Calculated properties

Hf1 N2 W3 [P4mm, tetragonal], fluorine-on-nitrogen substitution (next to 4 Hf and 2 W), 1/8 substitution; r2SCAN meta-GGA; substitution energy: 0.88 eV
ordered CdSnP0.5Sb1.5 [C2, monoclinic], neutral phosphorus vacancy defect, 32-site supercell; DFT (PBEsol); calculated HOMO-LUMO gap: 0.000 eV
Sn3S4Se2, P substituting for Se in a sheet, 25% P; DFT (PBEsol) (remark: doubtful); work function: 6.17 eV
Ag2CdSiS4 [Pmn21], Se substituting for S (site 1 of 3), 1 in 16; PET-OMat-S (machine-learned potential); substitution energy: 0.26 eV